Calculated properties

AgAuMgSr (space group R3m) by HSE06 -> calculated VBM–CBM gap 0.00 eV
In3Pd2RuMg3 (space group P-62m) by rSCAN -> calculated VBM–CBM gap 0.00 eV
Cu7Ag2 (space group R-3), (11-20) surface, 6.8 Å thick film by LDA -> calculated VBM–CBM gap 0.00 eV
Ga2CuPtCa (space group P4/nmm), (100) surface, 8.5 Å thick film by HSE06 -> calculated VBM–CBM gap 0.00 eV